We ran an optimally tuned hybrid with spin-orbit coupling on Mg2CdO3 (space group P-3m1, trigonal) and found that its calculated bandgap is 4.77 eV.
When ScInTe3 (space group Cmc21, orthorhombic) (start: r²SCAN) is calculated with GW (G0W0@r2SCAN), the calculated bandgap is 1.48 eV.
When MgHgSeS (space group R3m) is calculated with r2SCAN+rVV10, the calculated bandgap is 0.75 eV.
When Cu8Mg16In7WSe32 (space group P1) is calculated with r2SCAN+rVV10, the calculated bandgap is 0.00 eV.